{"formula": "Au1 K1 Mg1 Se2", "sg": "No. 13", "xc": "MS1", "m_e* [m_e]": 0.37}
{"formula": "Al4 As1 P3", "sg": "No. 156", "xc": "LDA", "m_e* [m_e]": 0.33}
{"formula": "Hg1 Mn1 Se1 Te1", "sg": "No. 8", "xc": "HISS", "m_e* [m_e]": 0.11}
{"formula": "Au1 La1 O1 S1", "sg": "No. 67", "xc": "WC", "m_e* [m_e]": 0.29}
{"formula": "BeCu2Cl4", "sg": "I-42m", "xc": "GFN1-xTB (tight binding)", "m_e* [m_e]": 0.39}
{"formula": "Cs2LaAgI6", "sg": "P-3m1", "xc": "GGA-PBEsol", "m_e* [m_e]": 0.67}
{"formula": "Ag1 Al1 Se4 Zn2", "sg": "No. 121", "xc": "MGGAC", "m_e* [m_e]": 0.19}
{"formula": "K6Cu2IBr3", "sg": "C2", "xc": "GGA-PBEsol", "m_e* [m_e]": 0.86}
{"formula": "K2 Li2 Se4 Ti1", "sg": "No. 21", "xc": "r²SCAN", "remark": "doubtful", "m_e* [m_e]": 1.70}
{"formula": "Ba2Lu2AgAuSe2Te4", "sg": "Amm2", "xc": "GGA-PBEsol", "m_e* [m_e]": 0.56}
{"formula": "Mg2CrSO8", "sg": "Amm2", "xc": "r²SCAN", "remark": "doubtful", "m_e* [m_e]": 2.79}
{"formula": "As2 Hg3 In3 P1 Se3", "sg": "No. 8", "xc": "HSEsol", "m_e* [m_e]": 0.03}
{"formula": "CaHg3F8", "sg": "Pm-3m", "xc": "GGA-PBEsol", "m_e* [m_e]": 0.38}
{"formula": "As2 Ge1 Se2 Sn1", "sg": "No. 52", "xc": "r2SCAN+D3(BJ)", "remark": "doubtful", "m_e* [m_e]": 0.46}
{"formula": "Mg4 N2 Se1", "sg": "No. 63", "xc": "GGA-PBEsol", "m_e* [m_e]": 0.14}
{"formula": "At2 H4 Li3 Na3", "sg": "No. 21", "xc": "r²SCAN", "m_e* [m_e]": 0.48}
{"formula": "Ag2 Hg1 S1 Se3 Si1", "sg": "No. 8", "xc": "r²SCAN", "m_e* [m_e]": 0.14}
{"formula": "CdZn2S3", "sg": "I-4m2", "case": "+2.25% biaxial strain in the (001) plane", "xc": "SCAN", "m_e* [m_e]": 0.17}
{"formula": "Al4 S5 Se1", "sg": "No. 8", "xc": "PBEsol+D3", "remark": "doubtful", "m_e* [m_e]": 0.40}
{"formula": "Hg1 Mg1 Te2", "sg": "No. 156", "xc": "MN15-L", "m_e* [m_e]": 0.06}
{"formula": "Br1 La1 O2 Pb1", "sg": "No. 107", "xc": "r²SCAN", "m_e* [m_e]": 0.47}
{"formula": "Mg3 Se4 Zn1", "sg": "No. 166", "xc": "HISS+SOC", "m_e* [m_e]": 0.27}
{"formula": "Cs2 Ge1 S3", "sg": "No. 12", "xc": "GGA-PBEsol", "m_e* [m_e]": 1.58}
{"formula": "Ba2 F2 Se1", "sg": "No. 139", "xc": "r²SCAN", "m_e* [m_e]": 0.87}